First-principles data

Σ3 (111)[11̄0] symmetric tilt grain boundary in fcc Ag, pulled along its normal at 0 K with the lateral lattice held, 12-site bicrystal 2.9 Å across at its narrowest with boundaries 14 Å apart, 450 eV cutoff, strain counted from the clean bicrystal's length, tension positive by r2SCAN -> normal stress σ at a strain of 0% -1.0 GPa, normal stress σ at a strain of 3% 3.4 GPa, normal stress σ at a strain of 6% 6.8 GPa, normal stress σ at a strain of 9% 9.4 GPa, normal stress σ at a strain of 12% 11.4 GPa, normal stress σ at a strain of 15% 12.7 GPa
fcc Cu bicrystal with substitutional Sc at its Σ5 (210)[001] symmetric tilt boundary, one Sc atom per 0.14 nm² of boundary, pulled along its normal at 0 K with the lateral lattice held, 30-site bicrystal 3.6 Å across at its narrowest with boundaries 12 Å apart, strain counted from the clean bicrystal's length, tension positive by r2SCAN (remark: a rearranged structure's, as it has already given way in part) -> normal stress σ at a strain of 12% 10.2 GPa, normal stress σ at a strain of 15% 10.9 GPa, normal stress σ at a strain of 18% 12.1 GPa, normal stress σ at a strain of 21% 12.9 GPa, normal stress σ at a strain of 22.5% 13.0 GPa, normal stress σ at a strain of 23.25% 13.0 GPa
undoped Σ9 (221)[11̄0] symmetric-tilt GB of fcc Al, pulled along its normal at 0 K with the lateral lattice held, 80-site bicrystal 5.6 Å across at its narrowest with boundaries 14 Å apart, 450 eV cutoff, strain counted from the clean bicrystal's length, tension positive by RPBE -> normal stress σ at a strain of 18% 7.7 GPa, normal stress σ at a strain of 18.75% 7.9 GPa, normal stress σ at a strain of 19.5% 6.6 GPa
(112̄1)[11̄00] symmetric tilt grain boundary in hcp Ti, pulled along its normal at 0 K with the lateral lattice held, 36-site bicrystal 5.1 Å across at its narrowest with boundaries 13 Å apart, 450 eV cutoff, strain counted from the clean bicrystal's length, tension positive by PBEsol (remark: a lower structure of the boundary may exist; the cell's two boundaries interact) -> normal stress σ at a strain of 18% 16.5 GPa, normal stress σ at a strain of 21% 17.5 GPa, normal stress σ at a strain of 24% 18.3 GPa, normal stress σ at a strain of 27% 19.0 GPa, normal stress σ at a strain of 27.75% 17.7 GPa, normal stress σ at a strain of 28.5% 17.9 GPa
Σ11 (113)[1-10] symmetric tilt grain boundary in fluorite NiSi2, pulled along its normal at 0 K with the lateral lattice held, 42-site bicrystal 3.8 Å across at its narrowest with boundaries 12 Å apart, 450 eV cutoff, strain counted from the clean bicrystal's length, tension positive by RPBE (remark: not fully relaxed; a rearranged structure's, as it has already given way in part) -> normal stress σ at a strain of 15% 10.2 GPa
fcc Au Σ9 (221)/[11̄0] symmetric tilt GB with Sn substituted for Au, one Sn atom per 0.51 nm² of boundary, pulled along its normal at 0 K with the lateral lattice held, 76-site bicrystal 5.8 Å across at its narrowest with boundaries 13 Å apart, strain counted from the clean bicrystal's length, tension positive by r2SCAN -> normal stress σ at a strain of 0% -0.9 GPa, normal stress σ at a strain of 3% 3.4 GPa, normal stress σ at a strain of 6% 6.3 GPa, normal stress σ at a strain of 9% 7.8 GPa, normal stress σ at a strain of 10.5% 8.1 GPa, normal stress σ at a strain of 12% 7.4 GPa